binary-encounter-Bethe (BEB) theory on G0W0 levels//ωB97X-D3(BJ) predicts that gaseous PdMe (name: methylpalladium) (remark: not checked against measurements) has a peak value of the total electron ionisation cross-section Q_ion of 11.1 Å² and an electron energy at the peak of the ionisation cross section of 72 eV.
binary-encounter-Bethe (BEB) theory on G0W0 levels//ωB97X-D3(BJ) gives gaseous GeH3(iPr) (name: isopropylgermane) (remark: this method missed its lab check) a peak value of the total electron ionisation cross-section Q_ion of 13.7 Å².
binary-encounter-Bethe (BEB) theory on G0W0 levels//ωB97X-D3(BJ) predicts that gaseous NiH2 (name: nickel dihydride) (remark: not checked against measurements; a ground state's spin is unsure) has a peak value of the total electron ionisation cross-section Q_ion of 4.45 Å² and an electron energy at the peak of the ionisation cross section of 101 eV.
binary-encounter-Bethe (BEB) theory on G0W0 levels//ωB97X-D3(BJ) predicts that gaseous BH(NEt2) (name: (diethylamido)hydridoboron) (remark: this method missed its lab check) has a peak value of the total electron ionisation cross-section Q_ion of 16.4 Å².
binary-encounter-Bethe (BEB) theory on Hartree-Fock orbitals with an ωB97M-V threshold gives gaseous Sn(OEt) (name: ethoxotin) (remark: this method missed its lab check) a peak value of the total electron ionisation cross-section Q_ion of 11.3 Å².
binary-encounter-Bethe (BEB) theory on Hartree-Fock orbitals with an ωB97M-V threshold predicts that gaseous Zn(acac)2 (name: bis(acetylacetonato)zinc) (remark: this method missed its lab check) has a peak value of the total electron ionisation cross-section Q_ion of 29.2 Å².
binary-encounter-Bethe (BEB) theory on Hartree-Fock orbitals with an ωB97M-V threshold predicts that gaseous Mg(SiMe3)Cl (name: chloro(trimethylsilyl)magnesium) (remark: this method missed its lab check) has a peak value of the total electron ionisation cross-section Q_ion of 18.2 Å².
binary-encounter-Bethe (BEB) theory on G0W0 levels//ωB97X-D3(BJ) gives gaseous SiBr4 (name: silicon tetrabromide) (remark: this method missed its lab check) a peak value of the total electron ionisation cross-section Q_ion of 19.4 Å².
binary-encounter-Bethe (BEB) theory on G0W0 levels//ωB97X-D3(BJ) predicts that gaseous Mo(CO)3(PMe3) (name: tricarbonyl(trimethylphosphine)molybdenum) (remark: not checked against measurements) has a peak value of the total electron ionisation cross-section Q_ion of 30.0 Å² and an electron energy at the peak of the ionisation cross section of 74 eV.
binary-encounter-Bethe (BEB) theory on G0W0 levels//ωB97X-D3(BJ) gives gaseous TiBr3 (name: titanium tribromide) (remark: not checked against measurements) a peak value of the total electron ionisation cross-section Q_ion of 16.1 Å² and an electron energy at the peak of the ionisation cross section of 63 eV.
binary-encounter-Bethe (BEB) theory on Hartree-Fock orbitals with an ωB97M-V threshold predicts that gaseous SiH2(SiMe3) (name: dihydrido(trimethylsilyl)silicon) (remark: this method missed its lab check) has a peak value of the total electron ionisation cross-section Q_ion of 16.4 Å².
binary-encounter-Bethe (BEB) theory on G0W0 levels//ωB97X-D3(BJ) predicts that gaseous IrHF3 (name: trifluorohydridoiridium) (remark: not checked against measurements) has a peak value of the total electron ionisation cross-section Q_ion of 9.47 Å² and an electron energy at the peak of the ionisation cross section of 102 eV.